Simulation summary

We ran HSE06 ΔSCF on r²SCAN+rVV10 geometries on a C atom (bonded to 2 H and 2 C; one of 2 alike) of intact adsorbed trimethyl(pyrrolidino)silane on amorphous HfO2 with 6.7 OH per nm² (coverage 0.84 per nm²) (remark: its lab check passed, but had no case like this; one small patch, and a learned potential made the glass) and found that its C 1s core ionization energy (relative to the vacuum level of the surface with no adsorbate, calibrated using one experimental peak) is 289.57 eV.